Compound; System; Functional; Remark; Result
free-standing (101) slab of polar orthorhombic (Pca21) Hf0.5Zr0.5O2 with 6 cation layers; 1 × (F⁻ adsorbate on the positive side, substitutional F at an O site on the negative side) per 37 Å² cell, Hf and Zr occupying alternate planes, polar along c; one-shot HSE06 on r2SCAN+rVV10 orbitals and geometries; "not checked against measurements; the bare film is only metastable"; "reaction energy per pair of surface charges added to the bare film, consuming HF and releasing H2O (negative = favorable) -3.563 eV; ionisation potential shift relative to the clean slab (measured from the bulk valence band maximum, averaged over the two faces) 0.44 eV"
freestanding (101)-oriented tetragonal HfO2 (P42/nmc) thin film with a thickness of 5 cation layers; indexed with a = 3.6 Å, b = 3.6 Å, c = 5.2 Å, 1 × (3 O → 2 N) per face per 45 Å² cell; PBEsol on r2SCAN+rVV10 geometries; "not checked against measurements; the bare film is only metastable; it may have no barrier to the lower form; only metastable"; formation energy from the clean slab per 2 N substituted for 3 O (NH3 consumed, H2O released, negative if exothermic) 4.600 eV
a free-standing (010) film of 2 cation layers cut from polar orthorhombic (Pca21) ZrO2; polar axis c, with 2 H2O taken up on each face per 27 Å² cell; r2SCAN on r2SCAN+rVV10 geometries; "the same calculation in r2SCAN+rVV10 missed its lab check; the bare film is only metastable"; ΔE_ads per H2O vs. the bare slab (exothermic if negative) -1.559 eV